- Rb₂Na₂MgZn₃P₄ [#42]: r2SCAN+D4 reciprocal of the direction-averaged inverse hole effective mass 0.544 m₀, maximum phonon frequency at Γ (simulation cell) 354.0 1/cm
- SrBi2ZrO6 [R3]: DFT (r2SCAN) reciprocal of the direction-averaged inverse hole effective mass 3.705 m₀
- RbLiI₂ [#71]: DFT (PBEsol) reciprocal of the direction-averaged inverse hole effective mass 0.868 m₀, maximum phonon frequency at Γ (simulation cell) 330.1 1/cm
- ScAlB2N4 [Pm]: DFT (PBEsol) reciprocal of the direction-averaged inverse hole effective mass 1.250 m₀
- SrAl₄S₇ [#15]: optPBE-vdW (remark: doubtful) reciprocal of the direction-averaged inverse hole effective mass 1.033 m₀
- Mg₃Zn₅S₇Se [#156]: HLE16 reciprocal of the direction-averaged inverse hole effective mass 0.669 m₀
- Ag₃InGa₂S₆ [#12]: r2SCAN+D3(BJ)-ATM (remark: doubtful) reciprocal of the direction-averaged inverse hole effective mass 0.613 m₀
- Mg₄HgO₅ [#12]: AM05 reciprocal of the direction-averaged inverse hole effective mass 2.333 m₀
- ScIn₃O₆ [#31]: r2SCAN+D3(BJ)-ATM (remark: doubtful) reciprocal of the direction-averaged inverse hole effective mass 4.454 m₀
- Mg₆SSe₂Te₃ [#6]: r2SCAN-L reciprocal of the direction-averaged inverse hole effective mass 0.760 m₀
- Sc₂SnSiO₇ [#8]: DFT (PBEsol) reciprocal of the direction-averaged inverse hole effective mass 2.119 m₀, VRH shear modulus G 49.96 GPa, Hill-averaged Young's modulus 132.0 GPa, VRH Poisson's ratio 0.321, v_L (polycrystal) 6.800 km/s
- Sr₂Bi₂O₇ [#74]: r2SCAN+D4 (remark: doubtful) reciprocal of the direction-averaged inverse hole effective mass 1.987 m₀